1. Be$_3$Zn$_3$S$_2$Se$_4$ (Cm): r2SCAN mass density 4.422 g/cm³, mean NN distance 2.248 angstrom, lattice constant a 13.94 angstrom, lattice parameter b 3.739 angstrom, unit-cell parameter c 9.043 angstrom, lattice parameter β (conventional cell) 106.0 deg
2. Ca$_2$Li$_3$Ga (Cm): r2SCAN mass density 1.898 g/cm³, mean NN distance 2.835 angstrom, lattice constant a 10.85 angstrom, lattice parameter b 4.949 angstrom, unit-cell parameter c 7.693 angstrom, lattice parameter β (conventional cell) 133.7 deg
3. ordered Ba$_{0.5}$Sr$_{0.5}$AgSb$_{0.75}$As$_{0.25}$ (Cm): HSE06 mass density 6.240 g/cm³, mean NN distance 2.975 angstrom, lattice constant a 19.63 angstrom, lattice parameter b 4.776 angstrom, unit-cell parameter c 8.273 angstrom, lattice parameter β (conventional cell) 114.9 deg
4. YNi$_2$SiP (I4mm): r2SCAN mass density 6.166 g/cm³, mean NN distance 2.418 angstrom, lattice constant a 3.888 angstrom, unit-cell parameter c 9.456 angstrom, ⟨d⟩ from the Ni site to its 4 NNs 2.278 angstrom
5. BaAuO2 (C2/m): HSE06 mass density 8.440 g/cm³, mean NN distance 2.189 angstrom, lattice constant a 7.312 angstrom, lattice parameter b 10.19 angstrom, unit-cell parameter c 3.871 angstrom, lattice parameter β (conventional cell) 90.24 deg
6. defect chalcopyrite HgAl$_2$Se$_4$: PBEsol mass density 5.339 g/cm³, mean NN distance 2.444 angstrom, lattice constant a 5.737 angstrom, unit-cell parameter c 10.78 angstrom, average distance from Al to its 4 nearest neighbors 2.409 angstrom [measured: a = 5.69, c = 10.7 Å (defect chalcopyrite, 298 K); HgAl2Se4 (spinel, Fd-3m): density 6.06 g/cm³ (metastable high-pressure phase, X-ray density)]
7. Cs$_3$La$_2$ScS$_6$ (Cm): r2SCAN mass density 4.135 g/cm³, mean NN distance 2.902 angstrom, lattice constant a 7.228 angstrom, lattice parameter b 12.51 angstrom, unit-cell parameter c 8.468 angstrom, lattice parameter β (conventional cell) 106.6 deg
8. Sc$_2$RuP (Amm2): PBEsol mass density 5.406 g/cm³, mean NN distance 2.559 angstrom, lattice constant a 3.766 angstrom, lattice parameter b 3.684 angstrom, unit-cell parameter c 9.830 angstrom, ⟨d⟩ from the Sc site to its 7 NNs 2.751 angstrom
9. La$_2$Ag$_3$Si (Pmm2): PBEsol mass density 7.568 g/cm³, mean NN distance 2.826 angstrom, lattice constant a 3.737 angstrom, lattice parameter b 4.511 angstrom, unit-cell parameter c 8.193 angstrom, mean first-shell distance ⟨R⟩ for the Ag site 2.670 angstrom
10. LaNiZn (P4/nmm): PBEsol mass density 7.492 g/cm³, mean NN distance 2.660 angstrom, lattice constant a 3.889 angstrom, unit-cell parameter c 7.707 angstrom, ⟨d⟩ from the Zn site to its 4 NNs 2.550 angstrom
11. CaFeRuGe2 (I-4m2): r2SCAN mass density 6.530 g/cm³, mean NN distance 2.581 angstrom, lattice constant a 3.989 angstrom, unit-cell parameter c 10.94 angstrom, ⟨d⟩ from the Fe site to its 4 NNs 2.448 angstrom
12. InGaSe$_3$ (P6$_3$/mmc): r2SCAN mass density 5.625 g/cm³, mean NN distance 2.596 angstrom, lattice constant a 4.185 angstrom, unit-cell parameter c 16.40 angstrom, mean first-shell distance ⟨R⟩ for the Se site 2.676 angstrom
13. TiCu$_2$Al$_3$ (P4/mmm): r2SCAN mass density 5.079 g/cm³, mean NN distance 2.604 angstrom, lattice constant a 2.867 angstrom, unit-cell parameter c 10.18 angstrom, ⟨d⟩ from the Cu site to its 8 NNs 2.566 angstrom
14. B3 beryllium sulfide, -2% uniaxial strain along [110]: r2SCAN mass density 2.387 g/cm³, mean NN distance 2.093 angstrom, shortest Be–neighbor distance in the first coordination shell 2.093 angstrom, longest Be–X distance (X = first-shell neighbor) 2.110 angstrom, mean ε$_{trans}$ 0.394 % [measured: unstrained BeS (cubic, F-43m): density 2.36 g/cm³ (298 K)]
15. CsS (P$\bar{6}$m2): HSE06 mass density 3.391 g/cm³, mean NN distance 2.845 angstrom, lattice constant a 5.582 angstrom, unit-cell parameter c 5.987 angstrom, ⟨d⟩ from the Cs site to its 6 NNs 3.576 angstrom [measured: CsS (Immm): density 3.83 g/cm³]
16. MoCo4Al3 (P4/mmm): r2SCAN mass density 7.110 g/cm³, mean NN distance 2.497 angstrom, lattice constant a 4.098 angstrom, unit-cell parameter c 5.737 angstrom, ⟨d⟩ from the Co site to its 8 NNs 2.501 angstrom